DFT results

When LiAsO3 (space group R3m) is calculated with SevenNet-l3i5+D3(BJ) (machine-learned potential) (remark: doubtful: it relaxed to a cell whose proportions differ from the given one's by over 8%), the formation energy is -1.29 eV/atom. We ran WC on In3PSb2 (space group I-4m2) and found that its formation energy is -0.09 eV/atom. When Al4TaC4 (space group P-3m1) is calculated with LAK (remark: doubtful: it includes the strain energy of another functional's geometry), the formation energy is -0.29 eV/atom. We ran DFT-PBEsol on As1 In4 N3 (space group #156) and found that its formation energy is 0.07 eV/atom. When S1 Se1 Zn2 (space group #38) is calculated with revPBE (remark: doubtful: it includes the strain energy of another functional's geometry), the formation energy is -0.42 eV/atom. We ran MACE-MPA-0 (machine-learned potential) on Hf1 S6 Zr2 (space group #71) and found that its formation energy is -1.28 eV/atom. When Cu2NCl (space group C2) is calculated with r2SCAN+D3(BJ) (remark: doubtful: it includes the strain energy of another functional's geometry), the formation energy is 0.23 eV/atom. We ran DFT (LDA) on Ga1 S3 Sb1 (space group #12) and found that its formation energy is -0.51 eV/atom. We ran DFT-r2SCAN on anatase TiO₂ (space group #141) and found that its formation energy is -3.33 eV/atom. In the lab, it shows a formation enthalpy of -939.7 kJ/mol (anatase, 298 K). When Cd1 O2 Se1 Zr1 (space group #123) is calculated with DFT-PBEsol, the formation energy is -1.79 eV/atom. We ran PW91 on Nb1 P2 Ta1 (space group #8) (remark: doubtful: it includes the strain energy of another functional's geometry) and found that its formation energy is -0.71 eV/atom. When Ag1 O6 Sb1 Zr2 (space group #123) is calculated with DFT-PBE, the formation energy is -2.08 eV/atom. We ran PBE+rVV10L on Nb1 O6 Sr2 Ti1 (space group #123) (remark: doubtful: it includes the strain energy of another functional's geometry) and found that its formation energy is -3.05 eV/atom. We ran PET-OMat-S (machine-learned potential) on Ni1 Pd1 Sn2 (space group #31) and found that its formation energy is -0.33 eV/atom. When La2 O6 Pt1 Si1 (space group #148) is calculated with r2SCAN+rVV10 (remark: doubtful: it includes the strain energy of another functional's geometry), the formation energy is -2.71 eV/atom. We ran DFT-PBE on Ge2 Si2 Ta1 V1 (space group #5) and found that its formation energy is -0.25 eV/atom. We ran PBE+D3(BJ) on PbHgSe2 (space group P-6m2) and found that its formation energy is -0.11 eV/atom. When BaSrCrBiO6 (space group F-43m) is calculated with DFT-PBE, the formation energy is -2.00 eV/atom. We ran DFT-PBEsol on Hf2VCo (space group P4/mmm) and found that its formation energy is -0.15 eV/atom. When Co1 Pt2 Si6 (space group #139) is calculated with revPBE, the formation energy is -0.41 eV/atom. When As1 P1 Pb1 Zn1 (space group #156) is calculated with PBEsol+D3(BJ), the formation energy is 0.11 eV/atom. We ran PET-OMat-S (machine-learned potential) on C8 Nb5 Ta3 (space group #156) and found that its formation energy is -0.17 eV/atom. We ran DFT-PBE on Co2 Er1 In3 (space group #63) and found that its formation energy is -0.14 eV/atom. We ran DFT-PBEsol on Pb2 S1 Se1 (space group #166) and found that its formation energy is -0.54 eV/atom. We ran SevenNet-0 (machine-learned potential) on Au4 Br1 Cl3 (space group #123) and found that its formation energy is 0.17 eV/atom. When Pt1 Si4 Ti3 (space group #6) is calculated with DFT-PBE (remark: doubtful: it includes the strain energy of another functional's geometry), the formation energy is -0.57 eV/atom. When C1 N1 Ti2 V2 (space group #119) is calculated with DFT-PBE (remark: doubtful: it includes the strain energy of another functional's geometry), the formation energy is -0.81 eV/atom. When S1 Se1 Sn2 (space group #31) is calculated with DFT (LDA) (remark: doubtful: it includes the strain energy of another functional's geometry), the formation energy is -0.48 eV/atom. When Bi5 Sb3 Se12 (space group #6) is calculated with DFT-PBEsol, the formation energy is -0.32 eV/atom. We ran SevenNet-0 (machine-learned potential) on Al1 In2 Sb3 (space group #156) and found that its formation energy is -0.13 eV/atom. When Al1 In1 N6 Sc4 (space group #5) is calculated with DFT (LDA) (remark: doubtful: it includes the strain energy of another functional's geometry), the formation energy is -1.78 eV/atom. When Ag1 Al1 Cu1 Pt1 (space group #47) is calculated with DFT-PBE, the formation energy is -0.35 eV/atom.